{"compound": "SrTiO3(110) [Pm-3m] on a ScAlN2(010) [Pmc21] [wurtzite (10-10)] substrate, coincidence cell 2", "method": "r2SCAN+rVV10 with HSE06 band edges", "valence offset (film less substrate) [eV]": -2.13, "conduction offset (film less substrate) [eV]": -3.01}
{"compound": "4H SiC(11-20) on Pmc21 AlGaN2(100) [wurtzite (11-20)], fit 2", "method": "r2SCAN+rVV10 with HSE06 band edges", "valence offset (film less substrate) [eV]": 1.44, "conduction offset (film less substrate) [eV]": 0.192}